DFT results

compound, case, functional, remark, ΔE for moving the solute from its most stable bulk Mo site to the segregation site (negative = downhill) [eV]
N diffusion along the Σ11 (332)[1-10] symmetric tilt grain boundary in bcc Mo, -, DFT-PBEsol, the same calculation in r2SCAN missed its lab check, -2.27
Ta transport along the coincidence interface of Mo(110) with β-Si3N4(0001), "15:2 coincidence cell, rotation angle 19.5°, Si3N4 strained by 3.6% and 1.5%", DFT-r2SCAN, this method missed its lab check; an idealized interface, -0.42